Relaxed structures from a DFT study of interstitial H near the interface of pseudomorphic In0.5Ga0.5As on InP(001)

They can include metastable forms and reference structures, such as a clean host or a free molecule. Learned potentials proposed many of the starting structures, and made any amorphous part.

A periodic cell (As56Ga24HIn72P40, charge -1), relaxed in r2SCAN:
193
Lattice="11.8138 0 0 0 11.8138 0 0 0 35.5036" pbc="T T T"
As 4.377 1.566 0.763
As 10.284 1.566 0.763
As 1.535 4.334 0.761
As 7.442 4.334 0.763
As 4.377 7.473 0.763
As 10.284 7.472 0.763
As 1.535 10.24 0.763
As 7.442 10.241 0.76
Ga 2.956 2.95 2.239
Ga 8.863 2.95 2.24
In 0.004 5.902 2.207
In 5.91 5.903 2.207
Ga 2.955 8.856 2.24
Ga 8.862 8.857 2.238
In 0.002 11.809 2.207
In 5.91 11.809 2.205
As 1.606 1.456 3.68
As 7.512 1.455 3.68
As 4.307 4.442 3.68
As 10.216 4.442 3.682
As 1.606 7.362 3.682
As 7.512 7.365 3.68
As 4.308 10.348 3.68
As 10.213 10.347 3.68
In 0.003 2.947 5.141
In 5.909 2.947 5.138
In -0.001 8.852 5.14
In 5.906 8.853 5.142
Ga 2.959 5.902 5.166
Ga 8.867 5.908 5.162
Ga 2.958 11.809 5.162
Ga 8.863 11.807 5.162
As 4.32 1.471 6.611
As 10.23 1.464 6.608
As 1.594 4.425 6.61
As 7.498 4.431 6.599
As 4.32 7.376 6.617
As 10.229 7.377 6.617
As 1.593 10.331 6.603
As 7.497 10.332 6.608
Ga 2.958 2.95 8.077
Ga 8.866 2.956 8.056
In 0.01 5.9 8.1
In 5.919 5.904 8.098
Ga 2.947 8.855 8.077
Ga 8.858 8.86 8.08
In 0.006 11.798 8.092
In 5.907 11.804 8.093
As 1.6 1.475 9.538
As 7.504 1.497 9.518
As 4.319 4.416 9.543
As 10.223 4.406 9.53
As 7.529 7.366 9.545
As 4.308 10.319 9.54
As 10.242 10.306 9.54
As 1.593 7.395 9.552
Ga 8.881 0.013 10.949
In 5.905 2.937 11.032
In 0.007 2.951 11.018
Ga 2.956 5.905 11
Ga 8.953 5.933 11.036
In 5.914 8.834 11
Ga 2.947 11.803 11.009
In 11.738 8.756 11.081
As 7.512 4.442 12.446
As 1.564 10.321 12.442
As 7.454 10.428 12.369
As 4.29 1.47 12.484
As 10.217 1.464 12.465
As 1.575 4.462 12.474
As 4.316 7.371 12.48
As 10.061 7.462 12.582
In 0.017 0.007 13.938
Ga 2.935 2.97 13.906
Ga 8.849 2.961 13.918
In 5.912 5.88 13.948
In 11.737 5.961 13.878
Ga 2.929 8.868 13.918
In 5.907 11.811 13.973
Ga 8.35 9.373 14.412
H 7.297 10.248 15.312
As 1.599 1.511 15.403
As 7.514 1.514 15.411
As 4.3 4.398 15.405
As 10.241 4.389 15.391
As 1.581 7.384 15.379
As 4.28 10.305 15.405
As 7.49 7.311 15.458
As 10.293 10.38 15.483
Ga 8.882 5.848 16.845
Ga 2.951 5.916 16.827
Ga 2.938 11.805 16.827
Ga 8.892 0.037 16.871
In 0.006 2.953 16.905
In 5.907 2.951 16.9
In 0.024 8.829 16.916
In 5.926 8.862 16.886
As 4.36 1.369 18.322
As 1.546 4.534 18.327
As 7.442 4.518 18.349
As 4.347 7.303 18.329
As 10.262 7.275 18.331
As 1.536 10.437 18.341
As 7.457 10.445 18.338
As 10.276 1.421 18.374
In 11.81 0.006 19.94
In 2.957 2.953 19.877
In 8.853 2.97 19.922
In 0 5.91 19.93
In 5.89 5.921 19.921
In 2.947 8.862 19.894
In 8.855 8.866 19.886
In 5.908 11.811 19.932
P 1.475 1.503 21.396
P 7.369 1.497 21.405
P 4.437 4.408 21.39
P 10.348 4.423 21.41
P 1.464 7.407 21.401
P 7.372 7.405 21.391
P 4.435 10.317 21.398
P 10.345 10.312 21.398
In 2.954 0.003 22.85
In 2.953 5.905 22.845
In 8.859 11.811 22.849
In 0.003 2.955 22.891
In 5.902 2.957 22.892
In 8.856 5.917 22.854
In 5.907 8.861 22.887
In 11.812 8.861 22.895
P 10.331 1.469 24.348
P 4.424 7.375 24.348
P 4.423 1.471 24.354
P 1.484 4.439 24.352
P 7.388 4.44 24.351
P 10.328 7.381 24.357
P 1.484 10.347 24.351
P 7.388 10.344 24.352
In 0 0.001 25.823
In 5.907 0.001 25.823
In 2.953 2.955 25.826
In 8.86 2.954 25.821
In 0 5.908 25.823
In 5.906 5.908 25.824
In 2.954 8.86 25.822
In 8.858 8.863 25.829
P 1.475 1.476 27.303
P 7.383 1.477 27.301
P 4.432 4.431 27.303
P 10.339 4.43 27.301
P 1.476 7.384 27.301
P 7.381 7.383 27.304
P 4.432 10.337 27.301
P 10.339 10.339 27.304
In 2.954 -0.001 28.777
In 8.861 0.001 28.779
In 0 2.953 28.777
In 5.908 2.953 28.776
In 2.953 5.907 28.778
In 8.861 5.906 28.777
In 0.001 8.86 28.777
In 5.906 8.86 28.778
P 4.426 1.483 30.252
P 10.332 1.484 30.254
P 1.483 4.421 30.253
P 7.391 4.421 30.253
P 4.425 7.391 30.254
P 10.332 7.39 30.253
P 1.484 10.328 30.253
P 7.39 10.328 30.253
In 0.001 5.905 31.71
In 5.908 5.905 31.71
In 0.001 11.812 31.71
In 5.908 11.812 31.71
In 2.955 2.952 31.751
In 8.861 2.952 31.752
In 2.954 8.859 31.752
In 8.861 8.859 31.751
P 1.472 1.451 33.206
P 7.379 1.451 33.206
P 4.438 4.451 33.206
P 10.345 4.452 33.206
P 1.472 7.358 33.207
P 7.379 7.358 33.206
P 4.438 10.358 33.206
P 10.345 10.358 33.206
In 0.002 2.95 34.662
In 5.909 2.951 34.663
In 2.956 5.904 34.715
In 8.862 5.904 34.716
In 0.001 8.857 34.663
In 5.908 8.857 34.662
In 2.955 11.811 34.716
In 8.862 11.812 34.715

A periodic cell (As56Ga24HIn72P40, charge -1), relaxed in r2SCAN:
193
Lattice="11.8138 0 0 0 11.8138 0 0 0 35.5036" pbc="T T T"
As 4.366 1.567 0.763
As 10.272 1.567 0.761
As 1.523 4.335 0.762
As 7.431 4.332 0.762
As 4.362 7.474 0.761
As 10.273 7.473 0.762
As 1.523 10.241 0.762
As 7.43 10.242 0.761
Ga 8.85 2.947 2.239
Ga 2.943 2.95 2.237
In 5.893 5.901 2.2
In 11.802 5.902 2.207
Ga 2.941 8.856 2.24
Ga 8.847 8.855 2.236
In 5.896 11.809 2.207
In 11.803 11.81 2.203
As 1.59 1.458 3.676
As 7.497 1.456 3.683
As 4.293 4.443 3.679
As 10.198 4.441 3.681
As 1.589 7.364 3.683
As 7.492 7.363 3.673
As 4.291 10.349 3.68
As 10.198 10.349 3.676
In 5.894 2.95 5.14
In 11.803 2.949 5.137
In 5.892 8.852 5.136
In 11.796 8.857 5.139
Ga 2.94 -0.001 5.159
Ga 2.942 5.903 5.163
Ga 8.84 5.902 5.156
Ga 8.848 11.805 5.163
As 4.304 1.471 6.609
As 10.214 1.47 6.607
As 1.577 4.426 6.608
As 7.48 4.429 6.611
As 4.304 7.379 6.612
As 10.197 7.381 6.601
As 1.572 10.34 6.604
As 7.481 10.327 6.607
Ga 8.846 2.945 8.067
Ga 2.946 2.953 8.074
In 5.891 5.902 8.101
In 11.794 5.911 8.074
Ga 8.834 8.848 8.077
Ga 2.931 8.862 8.065
In 5.898 11.809 8.088
In 11.802 11.812 8.097
As 1.587 1.486 9.543
As 7.485 1.486 9.534
As 4.293 4.417 9.549
As 10.208 4.418 9.522
As 1.569 7.396 9.521
As 4.3 10.322 9.531
As 10.198 10.322 9.534
As 7.484 7.385 9.556
Ga 8.841 0 10.984
In 5.908 2.969 11.037
In 11.805 2.968 11.017
Ga 2.937 5.927 10.997
Ga 8.833 5.864 11.003
In 5.853 8.829 11.04
In 11.793 8.852 11.014
Ga 2.954 11.811 10.996
As 10.216 1.461 12.45
As 7.473 10.352 12.448
As 4.313 1.46 12.474
As 1.581 4.452 12.475
As 7.458 4.465 12.502
As 4.311 7.309 12.503
As 10.202 7.353 12.458
As 1.58 10.351 12.454
In 0.04 0.053 13.945
Ga 2.973 2.98 13.924
Ga 8.837 2.952 13.871
Ga 2.941 8.834 13.868
Ga 8.914 8.932 13.876
In 11.798 5.911 13.977
In 5.908 11.812 13.977
In 6.108 6.14 14.15
As 4.345 4.452 15.339
As 1.623 1.527 15.416
As 7.507 1.517 15.404
As 10.203 4.372 15.396
As 1.598 7.414 15.405
As 4.272 10.3 15.381
As 10.279 10.38 15.376
As 7.843 7.756 15.78
H 8.767 8.655 16.716
Ga 8.874 0.012 16.826
Ga 2.955 5.865 16.8
Ga 2.946 11.809 16.833
In -0.001 2.946 16.906
In 5.865 2.969 16.868
Ga 8.918 5.843 16.916
In -0.001 8.874 16.896
In 5.819 8.913 16.977
As 4.372 1.37 18.323
As 10.274 1.381 18.341
As 1.545 4.522 18.329
As 7.436 4.489 18.342
As 4.327 7.255 18.338
As 1.55 10.432 18.338
As 10.33 7.28 18.375
As 7.458 10.468 18.35
In 0.007 0 19.936
In 5.928 0.027 19.948
In 2.962 2.947 19.874
In 8.864 2.946 19.904
In 5.916 5.909 19.927
In 2.954 8.858 19.899
In 8.872 8.864 19.878
In 0.043 5.907 19.965
P 1.478 1.501 21.394
P 7.385 1.511 21.427
P 4.443 4.406 21.39
P 10.355 4.409 21.401
P 1.494 7.408 21.429
P 7.384 7.409 21.39
P 4.45 10.321 21.391
P 10.351 10.316 21.4
In 8.865 5.908 22.846
In 2.96 11.813 22.846
In 0.006 2.951 22.892
In 5.905 2.965 22.902
In 2.973 5.899 22.863
In 0.003 8.863 22.898
In 5.913 8.861 22.886
In 8.869 11.81 22.858
P 4.425 1.469 24.354
P 10.338 1.468 24.357
P 1.488 4.435 24.355
P 7.395 4.445 24.356
P 4.438 7.377 24.357
P 10.332 7.376 24.354
P 1.489 10.348 24.353
P 7.393 10.342 24.354
In 0.005 -0.001 25.828
In 5.909 -0.001 25.824
In 2.954 2.95 25.829
In 8.863 2.954 25.824
In 0.003 5.906 25.823
In 5.914 5.91 25.833
In 2.958 8.859 25.824
In 8.862 8.859 25.828
P 1.476 1.476 27.308
P 7.383 1.477 27.302
P 4.433 4.43 27.304
P 10.34 4.431 27.304
P 1.477 7.383 27.302
P 7.386 7.385 27.311
P 4.433 10.337 27.304
P 10.341 10.337 27.305
In 5.907 2.951 28.778
In 11.812 2.952 28.779
In 2.953 5.905 28.778
In 8.862 5.904 28.782
In 0 8.858 28.778
In 5.906 8.86 28.78
In 2.954 11.811 28.78
In 8.86 11.813 28.778
P 4.423 1.484 30.255
P 10.329 1.484 30.255
P 1.481 4.421 30.254
P 7.388 4.42 30.255
P 4.422 7.391 30.255
P 10.331 7.391 30.255
P 1.48 10.327 30.255
P 7.388 10.329 30.255
In 5.903 5.904 31.711
In 11.81 5.904 31.711
In 5.903 11.812 31.711
In 11.81 11.811 31.711
In 2.95 2.951 31.752
In 8.857 2.951 31.752
In 2.95 8.858 31.752
In 8.857 8.858 31.752
P 1.466 1.452 33.207
P 7.372 1.451 33.206
P 4.431 4.452 33.207
P 10.338 4.452 33.207
P 1.465 7.358 33.206
P 7.372 7.358 33.207
P 4.431 10.359 33.207
P 10.338 10.359 33.207
In 5.899 2.949 34.662
In 11.806 2.95 34.662
In 2.945 5.903 34.714
In 8.853 5.902 34.715
In 5.899 8.857 34.662
In 11.806 8.856 34.662
In 2.946 11.81 34.715
In 8.853 11.81 34.714

A periodic cell (As56Ga24HIn72P40, charge +1), relaxed in r2SCAN:
193
Lattice="11.8138 0 0 0 11.8138 0 0 0 35.5036" pbc="T T T"
As 4.376 1.566 0.763
As 10.282 1.567 0.764
As 1.534 4.332 0.763
As 7.442 4.332 0.763
As 4.376 7.474 0.764
As 10.283 7.472 0.762
As 1.535 10.239 0.763
As 7.441 10.238 0.763
Ga 2.955 2.948 2.231
Ga 8.862 2.948 2.233
In 0.001 5.902 2.196
In 5.908 5.902 2.195
Ga 2.955 8.855 2.233
Ga 8.862 8.853 2.23
In 0.003 11.809 2.194
In 5.908 11.808 2.195
As 1.606 1.451 3.678
As 7.512 1.45 3.678
As 4.307 4.441 3.675
As 10.214 4.441 3.679
As 1.605 7.358 3.678
As 7.513 7.357 3.678
As 4.307 10.349 3.679
As 10.216 10.345 3.673
In 0.003 2.945 5.12
In 5.908 2.945 5.118
Ga 2.956 5.897 5.147
In 0.002 8.852 5.12
In 5.91 8.851 5.119
Ga 8.865 11.8 5.143
Ga 8.862 5.898 5.151
Ga 2.956 11.806 5.151
As 4.322 1.471 6.605
As 10.231 1.46 6.596
As 1.594 4.417 6.602
As 7.497 4.416 6.603
As 4.322 7.374 6.6
As 10.229 7.377 6.604
As 1.592 10.325 6.603
As 7.503 10.323 6.6
Ga 8.863 2.929 8.04
Ga 2.959 8.848 8.048
Ga 2.957 2.945 8.057
In 0.006 5.897 8.065
In 5.908 5.895 8.068
Ga 8.862 8.848 8.054
In 0.006 11.804 8.07
In 5.917 11.805 8.061
As 1.603 1.471 9.535
As 7.506 1.472 9.533
As 4.316 4.412 9.536
As 10.225 4.391 9.507
As 1.606 7.376 9.527
As 7.505 7.375 9.53
As 4.324 10.318 9.517
As 10.219 10.323 9.531
Ga 8.86 5.857 10.944
In 0.005 2.945 10.996
In 5.91 2.94 11.003
Ga 2.958 5.896 10.983
In 5.905 8.848 10.992
In 0.008 8.851 10.982
Ga 2.978 11.802 10.966
Ga 8.861 11.801 10.979
As 10.245 7.297 12.4
As 1.614 10.338 12.436
As 4.329 1.445 12.469
As 10.212 1.466 12.466
As 1.598 4.428 12.462
As 7.495 4.436 12.465
As 4.321 7.361 12.463
As 7.497 10.338 12.463
Ga 8.83 8.736 13.784
In 0.072 0.055 13.889
Ga 2.963 2.944 13.897
Ga 8.883 2.98 13.906
Ga 2.958 8.851 13.893
In 0.016 5.892 13.954
In 5.907 5.902 13.957
In 5.896 11.778 13.969
As 10.444 10.039 15.139
As 1.606 1.521 15.416
As 7.466 1.551 15.39
As 4.3 4.401 15.395
As 10.21 4.421 15.408
As 1.629 7.389 15.395
As 7.506 7.415 15.399
As 4.28 10.307 15.407
H 9.453 10.861 15.975
Ga 2.946 0.008 16.848
Ga 2.97 5.904 16.841
Ga 8.848 5.914 16.843
In 0.011 2.998 16.894
In 5.865 2.99 16.933
In 5.889 8.867 16.883
In 0.071 8.781 16.968
Ga 8.57 0.361 17.185
As 4.349 1.384 18.344
As 7.44 4.545 18.34
As 1.543 4.552 18.341
As 4.367 7.299 18.333
As 10.248 7.288 18.348
As 1.531 10.456 18.342
As 10.315 1.46 18.407
As 7.402 10.43 18.38
In 2.943 2.969 19.909
In 2.95 8.872 19.903
In 8.874 8.874 19.937
In 5.862 0.025 19.997
In 8.845 3.02 19.96
In 5.898 5.925 19.955
In 11.81 5.923 19.96
In 0.004 11.802 19.995
P 1.466 1.516 21.41
P 7.369 1.517 21.409
P 4.432 4.42 21.4
P 10.349 4.444 21.432
P 1.468 7.422 21.401
P 7.367 7.423 21.404
P 4.415 10.318 21.421
P 10.336 10.326 21.43
In 2.942 0.015 22.886
In 8.847 0.02 22.886
In 5.896 2.972 22.917
In 11.811 2.965 22.924
In 2.95 5.918 22.869
In 8.85 5.935 22.888
In 0.004 8.864 22.924
In 5.901 8.871 22.921
P 4.42 1.482 24.362
P 10.326 1.482 24.365
P 1.482 4.451 24.361
P 7.383 4.452 24.361
P 4.418 7.384 24.36
P 10.329 7.392 24.37
P 1.477 10.355 24.367
P 7.382 10.356 24.364
In 5.9 0.011 25.847
In 11.806 0.009 25.849
In 2.949 2.965 25.846
In 8.854 2.967 25.846
In 5.9 5.917 25.847
In 11.811 5.915 25.847
In 2.95 8.868 25.846
In 8.855 8.875 25.85
P 1.472 1.485 27.311
P 7.379 1.485 27.311
P 4.429 4.438 27.313
P 10.335 4.438 27.312
P 1.473 7.391 27.312
P 7.378 7.392 27.311
P 4.428 10.345 27.312
P 10.335 10.347 27.316
In 2.949 0.006 28.793
In 8.855 0.009 28.795
In 5.903 2.96 28.792
In 11.81 2.959 28.792
In 2.95 5.913 28.794
In 8.856 5.914 28.793
In 5.904 8.867 28.792
In 11.811 8.866 28.792
P 4.423 1.489 30.26
P 10.33 1.489 30.261
P 1.481 4.426 30.26
P 7.388 4.426 30.26
P 4.423 7.396 30.26
P 10.329 7.396 30.26
P 1.481 10.333 30.26
P 7.387 10.333 30.261
In 5.904 0.003 31.717
In 11.811 0.003 31.717
In 5.905 5.909 31.717
In 11.812 5.909 31.717
In 2.951 2.956 31.759
In 8.858 2.956 31.759
In 2.951 8.863 31.759
In 8.858 8.863 31.759
P 1.47 1.453 33.211
P 7.377 1.453 33.211
P 4.436 4.454 33.211
P 10.343 4.454 33.21
P 1.471 7.36 33.21
P 7.377 7.36 33.21
P 4.436 10.361 33.21
P 10.343 10.361 33.211
In -0.001 2.952 34.661
In 5.906 2.952 34.661
In 2.953 5.906 34.715
In 8.859 5.905 34.714
In 0 8.859 34.661
In 5.906 8.859 34.661
In 2.953 11.812 34.714
In 8.859 11.812 34.715

A periodic cell (As56Ga24HIn72P40, charge +1), relaxed in r2SCAN:
193
Lattice="11.8138 0 0 0 11.8138 0 0 0 35.5036" pbc="T T T"
As 4.372 1.569 0.763
As 10.279 1.568 0.763
As 1.531 4.333 0.763
As 7.438 4.333 0.763
As 4.372 7.476 0.764
As 10.279 7.474 0.762
As 1.531 10.241 0.763
As 7.438 10.239 0.763
Ga 2.95 2.949 2.231
Ga 8.857 2.948 2.231
In 5.903 5.902 2.193
In 11.809 5.902 2.193
Ga 2.949 8.856 2.231
Ga 8.855 8.853 2.229
In 5.903 11.808 2.192
In 11.811 11.81 2.193
As 1.6 1.453 3.679
As 7.505 1.451 3.678
As 4.3 4.443 3.677
As 10.208 4.442 3.678
As 1.598 7.359 3.678
As 7.505 7.357 3.679
As 10.207 10.348 3.674
As 4.301 10.351 3.678
In 5.899 2.944 5.116
In 11.81 2.948 5.119
Ga 2.947 5.898 5.148
Ga 8.854 5.896 5.149
In 5.899 8.851 5.118
In 11.806 8.853 5.116
Ga 2.95 11.808 5.149
Ga 8.856 11.801 5.144
As 4.313 1.473 6.606
As 10.223 1.463 6.595
As 1.585 4.419 6.606
As 7.488 4.414 6.603
As 4.31 7.376 6.603
As 10.22 7.375 6.601
As 1.582 10.326 6.599
As 7.488 10.325 6.601
Ga 8.852 2.927 8.04
Ga 2.94 8.848 8.049
Ga 8.848 8.843 8.045
Ga 2.949 2.947 8.06
In 5.893 5.889 8.064
In 11.811 5.901 8.066
In 0.004 11.812 8.065
In 5.904 11.806 8.065
As 1.594 1.476 9.541
As 7.497 1.47 9.536
As 4.303 4.414 9.541
As 10.219 4.389 9.506
As 1.59 7.38 9.537
As 7.492 7.372 9.525
As 4.292 10.331 9.519
As 10.213 10.319 9.513
Ga 8.839 5.842 10.933
In 5.898 2.938 11.005
In 11.812 2.947 11.006
Ga 2.945 5.898 10.991
In 5.864 8.837 10.967
In 11.812 8.874 10.983
Ga 2.954 11.811 10.992
Ga 8.877 11.801 10.961
As 10.251 7.285 12.394
As 7.455 10.358 12.434
As 4.322 1.451 12.48
As 10.211 1.455 12.463
As 1.586 4.438 12.474
As 7.488 4.43 12.467
As 4.307 7.361 12.472
As 1.588 10.341 12.467
Ga 8.571 8.538 13.597
In 0.082 0.09 13.923
Ga 8.853 2.946 13.909
Ga 2.971 2.965 13.911
Ga 2.95 8.856 13.911
In 0.002 5.878 13.992
In 5.881 5.876 13.959
In 5.892 11.807 14.002
H 9.538 9.74 14.763
As 1.635 1.548 15.431
As 7.501 1.517 15.415
As 4.303 4.4 15.424
As 10.21 4.377 15.41
As 1.6 7.412 15.404
As 7.477 7.385 15.431
As 4.285 10.304 15.415
As 10.453 10.575 15.684
Ga 8.881 5.881 16.848
Ga 2.965 0.015 16.86
In 0.017 2.976 16.938
In 5.906 2.964 16.931
Ga 2.961 5.919 16.852
In 5.896 8.896 16.926
Ga 8.829 0.126 16.965
In 0.086 8.807 17.022
As 4.371 1.387 18.349
As 7.45 4.544 18.343
As 1.555 4.553 18.349
As 4.373 7.299 18.338
As 10.257 7.278 18.349
As 10.294 1.446 18.407
As 1.577 10.464 18.379
As 7.452 10.451 18.352
In 2.96 2.968 19.913
In 2.983 8.873 19.932
In 8.865 8.874 19.92
In 0.01 0.013 19.985
In 5.908 0.015 19.97
In 8.86 3.005 19.951
In 0.007 5.918 19.967
In 5.91 5.923 19.959
P 1.481 1.519 21.415
P 7.381 1.516 21.41
P 4.444 4.421 21.404
P 10.355 4.439 21.431
P 1.478 7.422 21.405
P 7.38 7.42 21.407
P 4.453 10.331 21.424
P 10.348 10.323 21.411
In 2.96 0.015 22.881
In 8.864 0.014 22.876
In 0.007 2.967 22.923
In 5.909 2.967 22.917
In 2.959 5.918 22.872
In 8.863 5.932 22.888
In 0.008 8.871 22.917
In 5.918 8.871 22.924
P 4.43 1.483 24.365
P 10.336 1.48 24.361
P 1.491 4.452 24.364
P 7.393 4.451 24.362
P 4.429 7.386 24.36
P 10.338 7.394 24.369
P 1.488 10.357 24.362
P 7.398 10.358 24.365
In 0.003 0.009 25.844
In 5.911 0.011 25.845
In 2.958 2.965 25.846
In 8.863 2.964 25.843
In 0.004 5.917 25.846
In 5.909 5.916 25.845
In 2.957 8.87 25.843
In 8.866 8.875 25.85
P 1.479 1.486 27.311
P 7.386 1.486 27.312
P 4.436 4.44 27.314
P 10.342 4.439 27.31
P 1.48 7.393 27.312
P 7.386 7.393 27.311
P 4.435 10.346 27.31
P 10.344 10.349 27.316
In 2.955 0.006 28.79
In 8.862 0.008 28.793
In 0.001 2.96 28.79
In 5.909 2.96 28.791
In 2.955 5.914 28.792
In 8.862 5.913 28.79
In 0.003 8.867 28.791
In 5.908 8.867 28.79
P 4.426 1.49 30.26
P 10.334 1.491 30.261
P 1.484 4.427 30.26
P 7.392 4.428 30.26
P 4.426 7.397 30.261
P 10.333 7.397 30.26
P 1.485 10.335 30.261
P 7.391 10.334 30.26
In 0 0.003 31.715
In 5.906 0.003 31.715
In 0 5.91 31.715
In 5.907 5.91 31.715
In 2.953 2.956 31.757
In 8.86 2.957 31.758
In 2.953 8.863 31.758
In 8.86 8.863 31.756
P 1.471 1.455 33.211
P 7.377 1.454 33.211
P 4.436 4.456 33.211
P 10.343 4.456 33.211
P 1.47 7.361 33.211
P 7.377 7.361 33.21
P 4.436 10.363 33.211
P 10.343 10.362 33.21
In 2.951 -0.001 34.713
In 5.905 2.952 34.659
In 11.812 2.953 34.659
In 2.951 5.906 34.713
In 8.858 5.905 34.712
In 5.904 8.859 34.659
In 11.811 8.86 34.659
In 8.858 11.812 34.713

A periodic cell (As56Ga24HIn72P40, charge +1), relaxed in r2SCAN:
193
Lattice="11.8138 0 0 0 11.8138 0 0 0 35.5036" pbc="T T T"
As 4.378 1.572 0.761
As 10.285 1.572 0.761
As 1.537 4.338 0.761
As 7.443 4.337 0.761
As 4.378 7.479 0.761
As 10.285 7.479 0.761
As 1.536 10.245 0.761
As 7.443 10.244 0.761
In 0.003 0 2.196
In 5.91 0 2.195
Ga 2.957 2.954 2.232
Ga 8.864 2.953 2.231
In 0.003 5.907 2.195
In 5.91 5.907 2.195
Ga 2.957 8.86 2.232
Ga 8.864 8.86 2.232
As 1.606 1.457 3.675
As 7.514 1.457 3.675
As 4.308 4.447 3.676
As 10.216 4.446 3.674
As 1.607 7.364 3.675
As 7.513 7.364 3.675
As 4.309 10.353 3.675
As 10.215 10.354 3.676
In 0.003 2.951 5.12
In 5.911 2.951 5.119
Ga 2.957 5.905 5.15
Ga 8.864 5.902 5.147
In 0.005 8.858 5.119
In 5.91 8.857 5.12
Ga 2.957 11.811 5.148
Ga 8.864 11.811 5.149
As 4.323 1.474 6.598
As 10.23 1.474 6.601
As 1.593 4.424 6.601
As 7.501 4.423 6.6
As 4.323 7.382 6.601
As 10.231 7.378 6.596
As 1.594 10.331 6.6
As 7.5 10.33 6.6
Ga 2.958 2.947 8.049
Ga 8.867 8.85 8.046
Ga 8.864 2.947 8.052
In 0.004 5.902 8.067
In 5.912 5.901 8.066
Ga 2.958 8.856 8.052
In 0.006 11.808 8.067
In 5.91 11.808 8.065
As 1.604 1.476 9.526
As 7.507 1.474 9.526
As 4.316 4.415 9.523
As 10.221 4.418 9.527
As 1.602 7.384 9.526
As 7.511 7.382 9.524
As 4.315 10.326 9.528
As 10.225 10.315 9.52
In 0.007 2.947 10.988
In 5.908 2.943 10.991
Ga 2.96 5.898 10.971
Ga 8.862 5.896 10.976
In 0.01 8.855 10.994
In 5.916 8.854 10.986
Ga 2.96 11.809 10.979
Ga 8.865 11.793 10.962
As 10.233 1.435 12.43
As 4.328 7.361 12.443
As 4.325 1.454 12.461
As 1.6 4.434 12.45
As 7.496 4.432 12.454
As 10.23 7.362 12.451
As 1.598 10.346 12.459
As 7.5 10.344 12.454
Ga 8.857 2.906 13.848
In 0.009 0.001 13.942
Ga 2.96 2.946 13.887
In 0.01 5.9 13.928
In 5.901 5.894 13.939
Ga 8.863 8.849 13.876
Ga 2.977 8.855 13.874
In 5.912 11.803 13.949
As 10.238 4.326 15.321
As 1.614 1.499 15.39
As 7.51 1.499 15.39
As 4.303 4.394 15.392
As 1.625 7.406 15.363
As 7.514 7.4 15.377
As 4.322 10.291 15.395
As 10.202 10.312 15.378
Ga 8.836 5.785 16.691
Ga 8.885 0.02 16.819
Ga 2.953 5.903 16.816
In 0.063 8.918 16.815
Ga 2.967 11.807 16.814
In 0.017 2.942 16.888
In 5.909 2.951 16.886
In 5.907 8.824 16.894
As 10.439 7.084 18.084
As 4.352 1.394 18.312
As 10.272 1.393 18.321
As 1.527 4.547 18.322
As 7.456 4.531 18.306
As 4.346 7.285 18.32
As 1.552 10.447 18.324
As 7.424 10.464 18.303
H 9.328 7.951 18.669
In 0.02 0.042 19.913
In 5.872 0.036 19.938
In 2.953 2.976 19.882
In 8.852 2.958 19.882
In 5.9 5.913 19.902
In 2.955 8.87 19.888
In 0.02 5.881 20.007
In 8.613 9.186 20.221
P 1.478 1.52 21.39
P 7.374 1.508 21.389
P 4.447 4.424 21.381
P 10.321 4.405 21.406
P 1.471 7.429 21.401
P 7.346 7.388 21.431
P 4.434 10.321 21.392
P 10.406 10.393 21.462
In 2.955 0.014 22.858
In 8.856 0.064 22.912
In 0.007 2.964 22.905
In 5.904 2.966 22.896
In 2.959 5.913 22.857
In 8.873 5.91 22.896
In 0.018 8.854 22.945
In 5.871 8.875 22.938
P 4.426 1.481 24.346
P 1.487 4.451 24.348
P 10.344 1.505 24.379
P 7.381 4.446 24.356
P 4.409 7.378 24.368
P 10.331 7.387 24.371
P 1.491 10.365 24.361
P 7.389 10.358 24.351
In 5.904 0.015 25.839
In 2.956 2.963 25.835
In 0.009 5.912 25.846
In 5.905 5.914 25.847
In 8.855 8.877 25.849
In 0.004 0.011 25.85
In 8.856 2.978 25.856
In 2.95 8.875 25.853
P 1.48 1.489 27.308
P 7.381 1.486 27.307
P 4.43 4.437 27.307
P 10.342 4.446 27.314
P 1.475 7.393 27.311
P 7.381 7.393 27.308
P 4.436 10.35 27.308
P 10.339 10.348 27.309
In 2.956 0.01 28.792
In 8.86 0.011 28.793
In 0.002 2.962 28.792
In 5.906 2.961 28.791
In 2.955 5.914 28.793
In 8.861 5.92 28.795
In 5.907 8.87 28.792
In 11.812 8.869 28.793
P 4.426 1.492 30.259
P 10.333 1.492 30.257
P 1.484 4.429 30.258
P 7.391 4.429 30.255
P 4.426 7.399 30.257
P 10.332 7.401 30.261
P 1.485 10.337 30.256
P 7.392 10.337 30.257
In 0.002 0.006 31.716
In 5.908 0.006 31.718
In 0.001 5.913 31.718
In 5.909 5.913 31.716
In 2.955 2.96 31.76
In 8.861 2.96 31.758
In 2.954 8.867 31.758
In 8.861 8.868 31.761
P 1.473 1.457 33.208
P 7.38 1.458 33.208
P 4.439 4.459 33.208
P 10.345 4.458 33.208
P 1.473 7.365 33.208
P 7.38 7.364 33.208
P 4.439 10.365 33.208
P 10.346 10.366 33.209
In 2.955 0.003 34.715
In 8.862 0.004 34.715
In 0.002 2.957 34.661
In 5.909 2.957 34.661
In 2.956 5.91 34.715
In 8.862 5.91 34.715
In 0.002 8.864 34.661
In 5.909 8.864 34.661
